crystal	space group	case	method	remark	result
Ti2InN	P63/mmc	r2SCAN structure	LAK + Boltzmann transport with a constant mean free path	the same calculation in r2SCAN missed its lab check	apparent carrier density from the size of the mean Hall coefficient at 295 K 2.45 ×10²² cm⁻³; Hall mobility at 295 K per nm of mean free path 1.63 cm²/(V s)
Ru(CH2CHCHCH2)(PhEt) adsorbed on Ru(0001) precovered with 0.6 PhEt per nm²	-	1.59 nm² cell, PhEt: ethylbenzene	optB88-vdW//rev-vdW-DF2	the same calculation in rev-vdW-DF2 missed its lab check on clean surfaces	adsorption energy (negative if bound) -2.74 eV; change in adsorption energy from the clean surface (positive if weaker) 0.51 eV
O_i in amorphous InGaZnO4 generated with a cooling rate of 270 K/ps	-	charge -2, as an oxide ion, with O bonded to Ga at 1.88 Å, Zn at 2.00 Å, Zn at 2.05 Å, Ga at 2.11 Å	r²SCAN	a learned potential made the glass	highest harmonic wavenumber of the defect's atoms, with the host held 593 cm-1; Bader charge of that O -1.32 e
SiCl2F2_ads → SiClF2_ads + Cl_ads step on the Ru/Si-terminated surface of CsCl-type RuSi(110)	-	-	harmonic transition-state theory on r²SCAN+rVV10//rev-vdW-DF2	the same calculation in rev-vdW-DF2 missed its lab check on barriers	log10 of the forward rate constant in s⁻¹ (200 °C) 4.7; log10 of the forward rate constant in s⁻¹ (300 °C) 5.9; log10 of the forward rate constant in s⁻¹ (400 °C) 6.7; log10 of the backward rate constant in s⁻¹ (300 °C, per site at unit coverages) -2.1; log10 of the reaction probability per collision from the gas (300 °C) -6.8
bare (111)-oriented copper surface	-	O atom (in O3Ru; bonded to Ru, and to 3 Cu of the surface; one of 2 alike) of the adsorbed product of the step RuO4 → RuO3* + O*, adsorbate coverage of 1.14 per nm²	RPBE ΔSCF on r²SCAN+rVV10 geometries	its lab check passed, but had no case like this; the product may have lower forms	core-level O 1s binding energy (from the Fermi level, calibrated to one measured line) 529.85 eV
the gas-phase dissociative ionization e⁻ + CF3OCH3 → CF3⁺ + OCH3 + 2 e⁻	-	parent molecule: methyl trifluoromethyl ether	PBE0-D3(BJ)//ωB97X-D3(BJ)	-	thermochemical threshold energy at 0 K 13.29 eV
wurtzite GaN	P63mc	interstitial H, charge 0, spin 1/2, about C3v symmetry, nucleus: N with 4 Ga at 1.94 to 1.96 Å, 2.43 Å from the atom with the most spin, mean of 3 alike	DD-PBE0 on HSE06 geometries	this charge is never the stable one	isotropic ¹⁴N hyperfine coupling a 9.51 MHz; axial ¹⁴N hyperfine coupling b (A∥ = a + 2b) 2.51 MHz; quadrupole coupling eQVzz/h of ¹⁴N -0.08 MHz; net spin on the atom (in its Voronoi cell) 0.044 electrons
amorphous indium gallium zinc oxide with an atomic ratio of In:Ga:Zn = 1:3:6	-	Zn atom (neighbours O at 1.83, 1.85 and 1.91 Å; nearest metal Zn at 3.07 Å; 2.56 Å from the defect) at an O vacancy (charge +2; the missing O was bonded to 1 Ga and 3 Zn; nearest metals Zn at 2.2 Å, Ga at 2.5 Å, Zn at 2.6 Å, Zn at 2.7 Å and Zn at 3.4 Å)	HSE06 on r²SCAN geometries	such values missed their lab check; a learned potential made the glass	quadrupole coupling C_Q of ⁶⁷Zn 58.4 MHz; field-gradient asymmetry η 0.41
dried amorphous SiO2 substrate with exposed, strained silicon sites and 1.4 × 10¹⁴ free OH groups per cm²	-	O atom (in C5H7O2; bonded to C, and to Si of the surface; O-C 1.30 Å, O-surface Si 1.74 Å) of reacted acetylacetone (enol) (split into C5H7O2 (on Si) and H (on O)), adsorbate coverage of 0.69 per nm²	r²SCAN ΔSCF on r²SCAN+rVV10 geometries	not checked against measurements; one small patch, and a learned potential made the glass; the surface is metastable, as it has a lower form; other products may be lower	core-level O 1s binding-energy shift (relative to O bonded to C in gaseous Hacac) 1.96 eV; initial-state part of the O 1s shift (relative to O bonded to C in gaseous Hacac) 2.57 eV; final-state (screening) part of the O 1s shift (relative to O bonded to C in gaseous Hacac) -0.61 eV
a Ge dangling bond (backed by two O and one Ge) near the interface of GeO2 on Ge(001) (model 2)	-	1.1 Å into the amorphous GeO2 from interface 1, total charge 0, reaction: Ge• + H2 → Ge-H + H	r²SCAN + harmonic transition-state theory	one path at one site in one model; only H's modes are counted; no tunnelling; not checked against measurements	kinetic isotope effect on the forward rate, hydrogen over deuterium (at 125 °C) 4.2; kinetic isotope effect on the forward rate, hydrogen over deuterium (at 400 °C) 2.7
zinc-blende InAs	F-43m	K on In's site	HSE	-	distance from the K atom to its nearest neighbour, As (charge 0) 2.99 Å; displacement of the K atom from the lattice site (charge 0) 1.44 Å
atomic W on single-layer graphene (isolated adatom)	-	-	r²SCAN+rVV10	functionals disagree on its spin	distance to the nearest C atom (at the easiest hop's saddle) 2.34 Å; height above the clean surface's outermost atom (at the easiest hop's saddle) 2.41 Å; Bader charge (at the easiest hop's saddle) 0.34 e; magnitude of its Hirshfeld spin moment (at the easiest hop's saddle) 5.11 μB
the reaction PO* → O* + P* on Si-terminated NiSi2(111)	-	-	optB88-vdW//rev-vdW-DF2	not checked against measurements	reaction energy (each species adsorbed separately) 0.08 eV
nickel monoaluminide	Pm-3m	suspended (100)-oriented film, 0.43 nm in thickness,, 3 atomic layers thick, Al-terminated top and bottom, current in the [011] direction at 300 K	RPBE on rescaled r²SCAN geometries	not checked against measurements	ballistic conductance per width 8.01 G₀/nm; ballistic conductance per cross-sectional area 1.42 ×10¹⁵ S/m²; ratio to the bulk's ballistic conductance per area 1.42; ratio to the bulk's conductivity (at the same constant relaxation time) 1.41
the gas-phase ligand exchange Rh(C2H4)2(acac) + AlH3 → RhH(C2H4)2 + AlH2(acac)	-	acac: acetylacetonate	transition-state theory with Eckart tunneling on PBE0-D3(BJ)//ωB97X-D3(BJ)	not checked against measurements; in ωB97M-V at 300 °C it's limited by collisions, so only an upper bound; overstated, as the saddle lies below the reactants	log10 of the rate constant in cm³ molecule⁻¹ s⁻¹ (100 °C, high-pressure limit) -9.4; log10 of the rate constant in cm³ molecule⁻¹ s⁻¹ (200 °C, high-pressure limit) -9.3; log10 of the rate constant in cm³ molecule⁻¹ s⁻¹ (300 °C, high-pressure limit) -9.3; log10 of the rate constant in cm³ molecule⁻¹ s⁻¹ (400 °C, high-pressure limit) -9.2
neutral Si atom interacting with a neutral Rb atom in vacuum	-	lowest state found, φ defined by V(r) = (Z_1Z_2e²/4πε_0r)φ(r)	scalar-relativistic r²SCAN	not checked against measurements	screening function (0.5 Å apart) 0.0718; screening function (0.6 Å apart) 0.0487; screening function (0.7 Å apart) 0.0343; screening function (0.8 Å apart) 0.0254; screening function (0.9 Å apart) 0.0195; screening function (1 Å apart) 0.0150